{"formula": "Zr2WCd2", "sg": "I4/mmm", "xc": "r2SCAN", "volume per atom [Å³/atom]": 21}
{"formula": "CuZnBeAlTe4", "sg": "I-4", "xc": "r2SCAN", "E_f [eV per atom]": -0.5}
{"formula": "Zr3Al2N2", "sg": "R-3m", "xc": "r2SCAN", "mass per unit volume [g/cm³]": 5.43, "E_coh per atom [eV per atom]": 5.99, "density of states at the Fermi energy [per eV per atom]": 0.606}
{"formula": "SnHPO3", "sg": "Cc", "xc": "HSE06", "calculated smallest direct gap [eV]": 4.64}
{"formula": "Cu5O6(100) slab", "sg": "C2/m", "xc": "r2SCAN+U+rVV10", "E_surf [J m⁻²]": 0.4}
{"formula": "In2Ga3O6(AsO4)", "sg": "P-3", "xc": "HSE06", "calculated band gap Eg [eV]": 2.6}
{"formula": "MgBe10C4N2", "sg": "R-3m", "xc": "r2SCANh", "E_f [eV per atom]": -0.6}
{"formula": "La2Ti3O9", "sg": "I4/mcm", "xc": "r2SCAN", "bulk modulus K [GPa]": 194}
{"formula": "Ta29AsN50", "sg": "Cm", "xc": "r2SCAN", "volume per atom [Å³/atom]": 13}
{"formula": "hexagonal BaAl2O4", "sg": "P6_3", "xc": "r2SCAN", "mass per unit volume [g/cm³]": 4.07, "signed distance to the hull of all other phases (positive above) [meV atom⁻¹]": -23, "E_coh per atom [eV per atom]": 6.27}
{"formula": "Gd7Cu16TiO32", "sg": "P1", "xc": "r2SCAN+U", "remark": "the magnetic order is undecided", "maximum magnetic moment on an individual atom [Bohr magnetons]": 6.90, "saturation magnetization [T]": 1.10, "ferromagnetic stabilization energy relative to the lowest competing magnetic order [meV per magnetic atom]": 0.0}
{"formula": "hexagonal BaTiO3", "sg": "P63/mmc", "xc": "HSE06", "magnetization M [μB/atom]": 0.0}
{"formula": "RhPd3ZnIn3", "sg": "R-3m", "xc": "r2SCAN", "E_f [eV per atom]": -0.5}
{"formula": "W2Al", "sg": "P4/nmm", "xc": "r2SCAN", "modulus of rigidity (G) [GPa]": 119, "E [GPa]": 304}
{"formula": "Cu2CdGe3S8(01-15) slab", "sg": "R-3m", "xc": "r2SCAN", "remark": "may be polar", "E_surf [J m⁻²]": 0.3}
{"formula": "Cu2NiSi", "sg": "I-4m2", "xc": "r2SCAN", "mass per unit volume [g/cm³]": 7.98, "E_coh per atom [eV per atom]": 4.46, "density of states at the Fermi energy [per eV per atom]": 0.394}
{"formula": "LiTcO4", "sg": "P-1", "xc": "r2SCAN", "volume per atom [Å³/atom]": 14}
{"formula": "Y2CdSe4(110) slab", "sg": "Imma", "xc": "r2SCAN+rVV10", "E_vac − E_VBM [eV]": 5.8}
{"formula": "NaCa4GaAs2Te3", "sg": "P2_1/c", "case": "V_Te⁰ defect, Te-rich", "xc": "r2SCAN+rVV10", "E_f [eV]": 4.5}
{"formula": "MnFeSi", "sg": "Pnma", "xc": "r2SCAN", "maximum magnetic moment on an individual atom [Bohr magnetons]": 3.14, "saturation magnetization [T]": 1.60, "modulus of the electron spin polarization P(EF) [%]": 42, "ferromagnetic stabilization energy relative to the lowest competing magnetic order [meV per magnetic atom]": 129}
{"formula": "GaC5NH5I3", "sg": "P-1", "case": "Zn_Ga defect", "xc": "the study of a defect (r2SCAN+rVV10, against HSE06's band edges)", "mid-gap defect formation energy in the most favourable chemical-potential limit [eV]": 0.94}
{"formula": "Bi2GeS4(0001) slab", "sg": "R-3m", "xc": "HSE06, as a correction to r2SCAN+rVV10", "ionisation energy (IE) of the most stable crystal face calculated with HSE06 [eV]": 6.09, "E_vac − EC (HSE06) [eV]": 5.05}
{"formula": "BaAgCuGeS4", "sg": "I-4", "xc": "HSE06", "calculated smallest direct gap [eV]": 2.31, "calculated band gap including spin-orbit coupling [eV]": 1.98, "mass per unit volume [g/cm³]": 4.65, "signed distance to the hull of all other phases (positive above) [meV atom⁻¹]": 15}
{"formula": "NdCu4P2(10-17) slab", "sg": "R-3m", "xc": "RPBE", "energy of hydrogen adsorption with the revised Perdew–Burke–Ernzerhof (RPBE) functional [eV]": -0.40, "CH3 adsorption energy using the revised PBE functional of Hammer, Hansen and Nørskov [eV]": 0.70, "RPBE adsorption energy of H relative to that of CH3 [eV]": -1.10}
{"formula": "MoReSi3(001) slab", "sg": "I4mm", "xc": "r2SCAN", "E_surf [J m⁻²]": 1.7}
{"formula": "Mo4N3", "sg": "Imm2", "case": "(121) surface", "xc": "r2SCAN+rVV10", "E_surf [J m⁻²]": 2.9}
{"formula": "Sc4NiPd3(110) slab", "sg": "Im-3m", "case": "no spin", "xc": "r2SCAN", "E_surf [J m⁻²]": 1.3}
{"formula": "NaSrHO", "sg": "Amm2", "xc": "r2SCAN", "bulk modulus K [GPa]": 51}
{"formula": "ilmenite-type NaBiO3", "xc": "HSE06", "calculated band gap Eg [eV]": 2.6, "experiment": "band gap 2.53 eV"}
{"formula": "RuSiAsP", "sg": "Pnma", "xc": "r2SCAN", "mass per unit volume [g/cm³]": 5.96, "E_coh per atom [eV per atom]": 4.63}
{"formula": "NbRh4Ga3", "sg": "P2_1/m", "xc": "r2SCAN", "mass per unit volume [g/cm³]": 10.42, "E_coh per atom [eV per atom]": 5.27, "density of states at the Fermi energy [per eV per atom]": 0.311}
{"formula": "CuSbTe", "sg": "I4_1md", "xc": "r2SCAN", "E_f [eV per atom]": 0.0}